compound & space group & method & ΔHf [eV/atom] \\
\hline
monoclinic RbNa2ScF6 & Pc & r²SCAN & -3.52 \\